Computed values

Formula; Space group; Method; Result
ScMgRh; I4mm; r2SCAN meta-GGA; mean imaginary part of the interband dielectric function from 800 to 2500 nm 46
LaRhPdSn2; P4/nmm, tetragonal; r2SCAN meta-GGA; "imaginary dielectric function ε2 (interband only) at 0.5 eV 57; imaginary dielectric function ε2 (interband only) at 0.75 eV 38; imaginary dielectric function ε2 (interband only) at 1 eV 24; imaginary dielectric function ε2 (interband only) at 1.25 eV 21; imaginary dielectric function ε2 (interband only) at 1.5 eV 21; imaginary dielectric function ε2 (interband only) at 2 eV 16"
Eu6UO12; R-3, rhombohedral; r2SCAN meta-GGA; "mn* parallel to the (001) plane 14 mₑ; electron effective mass along c 15 mₑ"
MgZr6Zn2; C2/m; r2SCAN meta-GGA; heat of formation -0.1 eV atom⁻¹
Ce4PuN5; I4/mmm; r2SCAN meta-GGA; "distance between the nearest cerium and nitrogen atoms 2.50 Å; distance between the nearest plutonium and nitrogen atoms 2.51 Å"
Rb2Li14Hf3O14; Immm, orthorhombic; r2SCAN meta-GGA; "me* along b 0.66 mₑ; electron effective mass along c 0.81 mₑ; me* along a 1.1 mₑ"
Y2HfFe9; R-3m, rhombohedral; r2SCAN meta-GGA; "average Bader volume of Y 14.8 Å3; average Bader volume of Hf 15.9 Å3; average Bader volume of Fe 15.1 Å3"
YSiO; R-3m, rhombohedral; r2SCAN shifted to the HSE06 gap; "calculated blueshift of the absorption onset from the bandgap 0.57 eV; direct absorption edge (α = 10 μm⁻¹) 2.30 eV; linear absorption coefficient (direct transitions, 589 nm) 2.8 per μm; η_max of an ideal 0.5 μm thick solar cell (direct transitions only) 17.2 %"
ScMg3Ag2; Pmc21, orthorhombic; r2SCAN meta-GGA; volume 20 Å³ per atom
Mn(CO3)(SO4); P21/m, monoclinic; r2SCAN+U+rVV10; "antiferromagnetic-to-paramagnetic transition temperature 5.5 K; mean-field ordering temperature 12 K; Weiss temperature -15 K; spin-wave bandwidth 3.1 meV; maximum magnon velocity 1.1 km/s"
Cs4AgAuAs2; C2/m; r2SCAN+rVV10; "electric field gradient Vzz at Cs -6.93 ×10²¹ V/m²; η of the EFG at Cs 0.20; magnitude of e²qQ/h at the Cs site 0.574 MHz; highest zero-field quadrupole resonance frequency of the Cs nuclei 0.123 MHz; electric field gradient Vzz at Ag -22.6 ×10²¹ V/m²; η of the EFG at Ag 0.05"
Rb3VBr6; P21/c, monoclinic; r2SCAN+U+rVV10; conduction-band effective mass 34.00 mₑ
C18H17ClN2O2; P-1, triclinic; r2SCAN+rVV10; "effective mass mn* for electrons 18° away from [011] 4.7 mₑ; effective mass mn* for electrons 10° away from [101] 25 mₑ; effective mass mn* for electrons 26° away from [110] 37 mₑ"
Te (tellurium); R-3m, rhombohedral; r2SCAN+rVV10; "width of the energy range where the principal components of Re ε differ in sign 0.03 eV; mean imaginary part of the interband dielectric function from 800 to 2500 nm 14"
CoRuIr6; P4/mmm, tetragonal; r2SCAN meta-GGA; "elastic constant C11 569 GPa; elastic constant C12 231 GPa; elastic constant C13 231 GPa; elastic constant C33 564 GPa; elastic constant C44 261 GPa; elastic constant C66 268 GPa"
Zn3Cr3O8; R-3m; r2SCAN+U; "Zn 3d orbital occupancy per atom 9.9; zinc 3d band centre (filled states only, Fermi level at zero) -5.21 eV; Cr 3d orbital occupancy per atom 4.0; chromium 3d band centre (filled states only, Fermi level at zero) -2.64 eV; O 2p orbital occupancy per atom 5.1; oxygen 2p band centre (filled states only, Fermi level at zero) -3.82 eV"